Task: estimate the r²SCAN+SOC result for Sc$_{2}$Se$_{3}$ (space group Immm) (using the Ag$_{2}$Se$_{3}$ cell parameters).
Answer: density of states within about 0.2 eV of the Fermi level 0.645 states/eV per atom

Task: estimate the DFT (r2SCAN) result for ordered La$_{2}$PtPdAs$_{1.5}$P$_{0.5}$ (space group C2) (biaxial ε$_{∥}$ = +1%, (001) plane).
Answer: volume 22.4 Å³ per atom

Task: estimate the hybrid DFT (HSE06) result for CuCr$_{4}$AlSe$_{8}$ (space group F-43m) (-2% strain applied along the [110] axis).
Answer: largest spin moment on one atom 3.191 μB

Q: What does hybrid DFT (HSE06) give for Zr6FeGa5 (space group Immm)?
A: The density of states within about 0.4 eV of the Fermi level is 0.502 states/eV per atom, the spin polarisation near the Fermi level is 3.68 % and the largest spin moment on one atom is 2.917 μB.

Task: estimate the DFT-PBEsol result for Sc$_{2}$LiAgTe$_{4}$ (space group Ima2).
Answer: hole mass (harmonic mean over directions) 0.373 m_e

Q: What does r²SCAN+rVV10 give for Mg$_{2}$MnIBr$_{5}$ (space group Cm) (alternating spin-up and spin-down (110) planes)?
A: The volume is 28.0 Å³ per atom.

Task: estimate the MACE-MPA-0 (machine-learned potential) result for La$_{2}$Zn$_{5}$Al$_{3}$ (space group P-4m2) (at 1.5 GPa).
Answer: volume 19.9 Å³ per atom

Task: estimate the PET-OMat-S (machine-learned potential) result for LaNiSn$_{2}$ (space group Cmcm) (biaxial ε$_{∥}$ = +1.6%, (001) plane).
Answer: energy relative to the unstrained cell 4.560 meV/atom and mean in-plane stress, positive in tension 1.879 GPa